SnVCl6 (space group P-31c); r2SCAN+U+rVV10 shifted to the HSE06 gap; computed optical absorption onset relative to E$_g$ 0.15 eV; energy at which direct absorption first reaches 10 per micrometre 2.22 eV; linear absorption coefficient (direct transitions, 589 nm) 1.5 per μm; ideal solar cell efficiency η (thickness L = 0.5 μm, direct absorption) 14.7 %
LaSe$_2$F (space group Pm, No. 6); r2SCAN+rVV10 shifted to the HSE06 gap; computed optical absorption onset relative to E$_g$ 0.17 eV; energy at which direct absorption first reaches 10 per micrometre 3.64 eV; linear absorption coefficient (direct transitions, 589 nm) 1.3 per μm; ideal solar cell efficiency η (thickness L = 0.5 μm, direct absorption) 23.9 %
AlMoSbO$_6$ (space group P$\bar{3}$1c, No. 163); r2SCAN shifted to the HSE06 gap; computed optical absorption onset relative to E$_g$ 0.08 eV; energy at which direct absorption first reaches 10 per micrometre 3.35 eV; linear absorption coefficient (direct transitions, 589 nm) 2.5 per μm; ideal solar cell efficiency η (thickness L = 0.5 μm, direct absorption) 17.0 %
Bi$_3$AsS$_6$ (space group P2$_1$/m, No. 11); r2SCAN+rVV10 shifted to the HSE06 gap; computed optical absorption onset relative to E$_g$ 0.31 eV; energy at which direct absorption first reaches 10 per micrometre 1.99 eV; linear absorption coefficient (direct transitions, 589 nm) 8.8 per μm; ideal solar cell efficiency η (thickness L = 0.5 μm, direct absorption) 24.6 %
BaTe2 (space group I4/mcm); r2SCAN+rVV10 shifted to the HSE06 gap; computed optical absorption onset relative to E$_g$ 0.89 eV; energy at which direct absorption first reaches 10 per micrometre 2.33 eV; linear absorption coefficient (direct transitions, 589 nm) 1.7 per μm; ideal solar cell efficiency η (thickness L = 0.5 μm, direct absorption) 10.4 %
Sr$_2$MgAs$_2$ (space group Ibam, No. 72); r2SCAN+rVV10 shifted to the HSE06 gap; computed optical absorption onset relative to E$_g$ 0.07 eV; energy at which direct absorption first reaches 10 per micrometre 2.66 eV; linear absorption coefficient (direct transitions, 589 nm) 1.7 per μm; ideal solar cell efficiency η (thickness L = 0.5 μm, direct absorption) 22.0 %
Na$_3$Tl$_3$SnO$_8$ (space group R$\bar{3}$m, No. 166); r2SCAN shifted to the HSE06 gap; computed optical absorption onset relative to E$_g$ 0.72 eV; energy at which direct absorption first reaches 10 per micrometre 3.43 eV; linear absorption coefficient (direct transitions, 589 nm) 0.00 per μm; ideal solar cell efficiency η (thickness L = 0.5 μm, direct absorption) 6.6 %
Ba$_2$YWO$_6$ (space group R$\bar{3}$m, No. 166); r2SCAN+U shifted to the HSE06 gap; computed optical absorption onset relative to E$_g$ 0.49 eV; energy at which direct absorption first reaches 10 per micrometre 1.36 eV; linear absorption coefficient (direct transitions, 589 nm) 1.1 per μm; ideal solar cell efficiency η (thickness L = 0.5 μm, direct absorption) 14.0 %